Calculated properties

[DFT (PBEsol)] tetragonal dimolybdenum nitride, geometry optimized at the r²SCAN level (remark: the lattice has imaginary phonons at 295 K in one or more functionals): ballistic conductance per area (across the (001) plane) = 0.872 ×10¹⁵ S/m², ballistic conductance per area (across the (100) plane) = 0.958 ×10¹⁵ S/m², ballistic conductance per area (across the (110) plane) = 0.950 ×10¹⁵ S/m², ballistic conductance per area (across the (101) plane) = 0.945 ×10¹⁵ S/m², ballistic conductance per area (across the (111) plane) = 0.950 ×10¹⁵ S/m²
[DFT (r2SCAN)] hexagonal copper(I) phosphide, geometry optimized at the r²SCAN level: ballistic conductance per area (across the (0001) plane) = 0.103 ×10¹⁵ S/m², ballistic conductance per area (across the (10-10) plane) = 0.113 ×10¹⁵ S/m², ballistic conductance per area (across the (11-20) plane) = 0.114 ×10¹⁵ S/m², ballistic conductance per area (across the (10-11) plane) = 0.110 ×10¹⁵ S/m²